First-principles data

Within DFT (r2SCAN), Cu1 S2 Se1 Sn1 Y1 [Cc] is found to have a hole mass (harmonic mean over directions) of 0.831 m_e, a shear modulus (Hill average) of 24.72 GPa, a Young's modulus (Hill average) of 62.32 GPa, a highest zone-centre vibration of the computed cell of 293.6 cm⁻¹, an energy of mixing from YCuSnS3 and YCuSnSe3 in the Ama2 structure of -0.813 meV/atom and a Poisson's ratio (Hill average) of 0.260.